Computed values

Within harmonic transition-state theory on RPBE//rev-vdW-DF2, Si$_2$H$_6$(ads) → 2 SiH$_3$(ads) on TaSi$_2$(10$\bar{1}$2) (Si-terminated) with a preadsorbed I coverage of 6.5 nm⁻² (periodic surface cell of 1.53 square nanometres) (remark: the surface itself rearranges; the layer rearranges into a higher form than its reference, and a lower one may exist; the search may have missed a lower arrangement of the layer; any barrier to entering the layer is left out; no saddle, and the path may rise further) is found to have a log10 of the reaction probability per collision from the gas (300 °C, if the layer doesn't block it) of -31.8.
the bond-breaking step MoO$_2$F$_2$* → MoOF$_2$* + oxygen adatom on molybdenum (110) with a preadsorbed NH density of 10.7 nm⁻² (periodic surface cell of 1.12 square nanometres) was studied in harmonic transition-state theory on optB88-vdW//rev-vdW-DF2 (remark: the same calculation in rev-vdW-DF2 missed its lab check on clean surfaces' barriers; the barrier may be too high, as the path starts above the reactants' lowest state; the saddle has no imaginary mode on a rigid slab; the layer rearranges into a higher form than its reference, and a lower one may exist; the saddle is mainly another motion than the bond's breaking; may be too fast, as any rise to the separated fragments isn't counted), where its log10 of the reaction probability per collision from the gas (300 °C, if the layer doesn't block it) equals 0.0.